rhombohedral In2GaAlS6 (No. 146) (ordered, space group R3, 50% unlike pairs) was studied in r²SCAN+rVV10 (remark: doubtful: it includes the strain energy of another functional's geometry), where its energy relative to the R3 order with 75% unlike pairs equals 2.070 meV/atom. Within optB88-vdW, smithsonite (zinc carbonate) (No. 167) (under 10 GPa pressure) is found to have a hole mass (harmonic mean over directions) of 1.647 m_e. cubic SiC7 (No. 215) (+2.4% biaxial strain parallel to (001), zero out-of-plane strain) was studied in GFN1-xTB (tight binding), where its lowest optical phonon at the zone centre (negative if imaginary) equals 485.4 cm⁻¹. tetragonal Pb2TiSnO6 (No. 123) (under 6 GPa pressure) was studied in DFT-PBE, where its change in volume equals -3.446 %. hexagonal aluminum nitride (No. 194) (initial structure: NiAs type) was studied in MACE-MPA-0 (machine-learned potential), where its energy of formation equals -1.2 eV/atom. As measured, AlN (hexagonal, P63mc) has a formation enthalpy of -318 kJ/mol (298 K). orthorhombic WMo3S8 (No. 44) (+2.4% (010) biaxial strain) was studied in DFT (LDA), where its hole mass (harmonic mean over directions) equals 0.587 m_e. trigonal neodymium oxyselenide (No. 164) (-1% (0001) biaxial strain) was studied in DFT-PBE (remark: doubtful), where its density of states within about 0.2 eV of the Fermi level equals 2.265 states/eV per atom and its energy relative to the unstrained cell equals 2.290 meV/atom. Within DFT-PBE, rock-salt cadmium sulfide (No. 225) is found to have an energy of formation of -0.5 eV/atom. In experiments on CdS (P63mc), the formation enthalpy is -144 kJ/mol (298 K).